1. AgInSe$_2$ (Pna2$_1$, No. 33): hybrid DFT (HSE06) calculated minimum direct energy gap 1.04 eV [measured: AgInSe2 (I-42d): band gap 1.2 eV]
2. PrMnGeO$_5$ (P$\bar{1}$, No. 2): r2SCAN+U (remark: 4f levels left out) calculated minimum direct energy gap 1.62 eV